formula; case; theory; result
gaseous VCl3(OSiMe3)⁺; singlet, cation of: trichloro(trimethylsiloxo)vanadium; ωB97X-D3(BJ); "q_Hirshfeld(V) 0.52 e; Hirshfeld charge on each Cl atom 0.06 e; Hirshfeld partial charge on OSiMe3 0.32 e"
gaseous VCl3(NiPr2); name: trichloro(diisopropylamido)vanadium; ωB97X-D3(BJ); "q_Hirshfeld(V) 0.34 e; least positive Hirshfeld charge at a single Cl center -0.18 e; Hirshfeld charge of the most positive chlorine atom -0.14 e; summed Hirshfeld atomic charges of the diisopropylamido ligand 0.16 e; Hirshfeld spin density on V 1.07; lowest Hirshfeld spin population (N_α − N_β) on one Cl atom 0.02"